## mercury beryllium selenide HgBeSe$_{2}$ (I$\bar{4}$2d, tetragonal)
r2SCAN results
lattice thermal conductivity in its best direction at 300 K by the Boltzmann equation in r2SCAN: 1.52 W/(m K)

## lutetium gold sulfide LuAuS$_{2}$ (P6$_{3}$/mmc, hexagonal)
r2SCAN results
density: 7.22 g/cm³
energy above competing phases: 37 meV/atom
cohesive energy: 4.87 eV/atom

## AcIn$_{4}$ intermetallic (Imma, orthorhombic)
r2SCAN+rVV10 results
density: 8.18 g/cm³
energy above competing phases: 5 meV/atom
cohesive energy: 3.34 eV/atom
states at Fermi level: 0.44 per eV per atom

## AsAuGe (C2, monoclinic)
r2SCAN+rVV10 results
net moment: 0.00 μB per atom